Within rev-vdW-DF2, O substituting for one Ni atom at a depth of 5.0 Å in Ni/Si-terminated NiSi(010) (b < a < c setting, O relaxes off-site) (remark: this method missed its lab check on pure metals) is found to have a substitutional defect formation energy E_f (μ_O from gas-phase H₂O minus H₂, μ_Ni from the ferromagnetic elemental solid) of 2.17 eV.
the gas-phase dissociation Mo(EtCp)⁻ → Mo⁻ + EtCp was studied in ωB97M-V//ωB97X-D3(BJ) (remark: not checked against measurements), where its energy change on dissociation at 0 K equals 2.60 eV.
The point defect Arᵢ in MgO was studied in DD-RSH-CAM (remark: the carriers may be the host's own; a lower state may be missing; a charge may not be stable; the guest may have taken a host atom's site; a further charge may be stable; this method missed its lab check), where its highest stable defect charge state equals 3 e.
the step in which adsorbed Ti(CH₃)(NH)Cl₃ and adsorbed H react to give adsorbed Ti(NH)Cl₃ and adsorbed CH₄ on N/Ti-terminated TiN(100) was studied in optB88-vdW//rev-vdW-DF2 (remark: the same calculation in rev-vdW-DF2 missed its lab check), where its energy barrier measured from the isolated adsorbed reactants equals 1.11 eV.
Within HSE06 + Boltzmann transport with a constant mean free path, pyrite-type RhTe₂ (geometry optimized at the r²SCAN level) (remark: the same calculation in r2SCAN missed its lab check) is found to have a weak-field ordinary Hall coefficient at 295 K of -1.74 ×10⁻¹⁰ m³/C.
An O atom (bonded to 1 In and 3 Zn; 3.09 Å from the defect) at an O vacancy holding two H (charge +2; as one H on metal and a hydroxyl; the missing O was bonded to 2 In and 1 Zn; nearest metals In at 2.0 Å, In at 2.3 Å, Zn at 2.7 Å, Ga at 3.4 Å and Ga at 3.6 Å) in InGaZnO₄ in the amorphous state was studied in HSE06 on r²SCAN geometries (remark: such values missed their lab check; a learned potential made the glass; the structure isn't a minimum in HSE06), where its ¹⁷O QCC (C_Q) equals -1.02 MHz.
the gas-phase dissociative electron attachment e⁻ + Mo(iPrCp)2 → Mo(iPrCp) + iPrCp⁻ was studied in ωB97M-V//ωB97X-D3(BJ) (remark: not checked against measurements), where its thermodynamic threshold (T = 0 K) equals 3.88 eV.
the dissociation of adsorbed Ti(CH₂)(CH₃) into adsorbed Ti(CH₃) and CH₂ on Si-terminated C49 TiSi₂(021) (lattice parameters a < c < b) was studied in harmonic transition-state theory on rev-vdW-DF2 (remark: this method missed its lab check on barriers), where its log₁₀ of the forward rate constant kf (s⁻¹) at 200 °C equals 3.7, its log₁₀ of the forward rate constant kf (s⁻¹) at 300 °C equals 5.4, its log₁₀ of the forward rate constant kf (s⁻¹) at 400 °C equals 6.5 and its log₁₀(k_−1/s⁻¹), reverse step, per site with θ = 1 for each reacting adsorbate, T = 300 °C equals 6.9.
An O atom (in ClMoO2; bonded to Mo; accepting an H bond from N; one of 2 alike) of the adsorbed product of the step N-H* + MoO2Cl2 → N-MoO2Cl* + HCl on (NH₂ + H)/AlN(101̄0) (one Al-NH₂ bond per top Al, one N-H bond per top N) (surface concentration Γ = 1.08 nm⁻²) was studied in HSE06 ΔSCF on r²SCAN+rVV10 geometries (remark: not checked against measurements; the product may have lower forms), where its ΔBE(O 1s) vs. O bonded to Mo in MoO₂Cl₂(g) equals -4.12 eV.
The band of the Si-Cl stretch of Cl bonded to Si (mixed with the motion of the slab's own bonds; 4 modes per cell) on Cl-terminated Si₀.₅Ge₀.₅(100)-(2×1) (one Cl per dimer atom) (lateral cell size 1.2 nm²) was studied in r²SCAN+rVV10 (remark: one random arrangement of the alloy), where its intensity-weighted band center in the harmonic approximation equals 567 cm^-1.
Within r²SCAN-D4//ωB97X-D3(BJ), the gas-phase dissociative ionization e⁻ + Ta(vinyl)F4 → TaF4 + C2H3⁺ + 2 e⁻ (remark: not checked against measurements) is found to have a thermodynamic threshold (T = 0 K) of 12.02 eV.
Within HSE06 on r²SCAN geometries, an In atom (bonded to 6 O; 2.75 Å from the defect) at interstitial H (charge +1; as a hydroxyl; nearest metals In at 2.5 Å, In at 2.7 Å, Ga at 2.7 Å, In at 2.8 Å and In at 2.9 Å) in a-In–Ga–Zn–O with cation ratio In:Ga:Zn = 10:1:1 (remark: such values missed their lab check, which had only other elements; a learned potential made the glass; includes a lasting rearrangement of the glass) is found to have a C_Q (e²qQ/h) of ¹¹⁵In of 194 MHz.